First-principles data

With the bands' velocities (r2SCAN, with PBEsol's spin-orbit correction), we obtain for Mo1 Ta2 (I4/mmm) a plasma energy in r2SCAN, with any correction for spin-orbit coupling of 6.43 eV.
With the bands' velocities (r2SCAN, with PBEsol's spin-orbit correction), we obtain for Si1 Tc2 W1 (Fm-3m) a plasma energy in r2SCAN, with any correction for spin-orbit coupling of 3.53 eV.